Q: What does Meep, on r²SCAN+rVV10 give for Ti3Cu2O (space group #213)?
A: The wire-grid polarizer extinction ratio at 193 nm is 11.8 dB and the transmittance of the wire-grid polariser at a wavelength of 193 nm is 26 %.

Q: What does Meep, on r²SCAN give for Mg2Rh3Al (space group #65)?
A: The wire-grid polarizer extinction ratio at 193 nm is 16.1 dB and the transmittance of the wire-grid polariser at a wavelength of 193 nm is 26 %.

Q: What does Meep, on r²SCAN give for Y6In2N (space group #225)?
A: The wire-grid polarizer extinction ratio at 193 nm is 11.2 dB and the transmittance of the wire-grid polariser at a wavelength of 193 nm is 26 %.

Task: estimate the Meep, on r²SCAN with the gap of HSE06 result for La2FeAlO6 (space group #148).
Answer: wire-grid polarizer extinction ratio at 193 nm 10.6 dB and transmittance of the wire-grid polariser at a wavelength of 193 nm 52 %

Q: What does Meep, on r²SCAN give for HoFeC2 (space group Amm2)?
A: The wire-grid polarizer extinction ratio at 193 nm is 26.1 dB and the transmittance of the wire-grid polariser at a wavelength of 193 nm is 28 %.

Task: estimate the Meep, on r²SCAN result for TbMg (space group #227).
Answer: wire-grid polarizer extinction ratio at 193 nm 4.3 dB and transmittance of the wire-grid polariser at a wavelength of 193 nm 23 %

Task: estimate the Meep, on r²SCAN result for Bi6RuO12 (space group R-3).
Answer: wire-grid polarizer extinction ratio at 193 nm 31.4 dB and transmittance of the wire-grid polariser at a wavelength of 193 nm 27 %

Task: estimate the Meep, on r²SCAN+U with the gap of HSE06 result for Ho3VO6 (space group #148).
Answer: wire-grid polarizer extinction ratio at 193 nm 5.0 dB and transmittance of the wire-grid polariser at a wavelength of 193 nm 72 %

Task: estimate the Meep, on r²SCAN with the gap of HSE06 result for Ba3SrO4 (space group #221).
Answer: wire-grid polarizer extinction ratio at 193 nm 12.9 dB and transmittance of the wire-grid polariser at a wavelength of 193 nm 48 %

Task: estimate the Meep, on r²SCAN+rVV10 result for Pd2SnBi (space group #59).
Answer: wire-grid polarizer extinction ratio at 193 nm 13.8 dB and transmittance of the wire-grid polariser at a wavelength of 193 nm 26 %

Task: estimate the Meep, on r²SCAN with the gap of HSE06 result for CuZn2GaSe4 (space group I-4).
Answer: wire-grid polarizer extinction ratio at 193 nm 32.2 dB and transmittance of the wire-grid polariser at a wavelength of 193 nm 23 %

Q: What does Meep, on r²SCAN give for SrNiIn4 (space group #63)?
A: The wire-grid polarizer extinction ratio at 193 nm is 7.5 dB and the transmittance of the wire-grid polariser at a wavelength of 193 nm is 25 %.

Task: estimate the Meep, on r²SCAN result for LaSm2Co (space group #62).
Answer: wire-grid polarizer extinction ratio at 193 nm 7.8 dB and transmittance of the wire-grid polariser at a wavelength of 193 nm 24 %

Q: What does Meep, on r²SCAN give for Mg3Ga3Al (space group #44)?
A: The wire-grid polarizer extinction ratio at 193 nm is 2.3 dB and the transmittance of the wire-grid polariser at a wavelength of 193 nm is 30 %.

Task: estimate the Meep, on r²SCAN with the gap of HSE06 result for BaSrDySbO6 (space group #216).
Answer: wire-grid polarizer extinction ratio at 193 nm 3.0 dB and transmittance of the wire-grid polariser at a wavelength of 193 nm 79 %

Task: estimate the an index that was given by hand result for Cd2GeSiP4 (space group I-4) (gap: HSE06, wavelength: 193, period: 100, width: 30, height: 150) (remark: with an index that was given by hand).
Answer: wire-grid polarizer extinction ratio at 193 nm 18.2 dB, transmittance of the wire-grid polariser at a wavelength of 193 nm 29 %, film refractive index at 193 nm 1.49 and extinction coefficient k of the film at 193 nm 2.01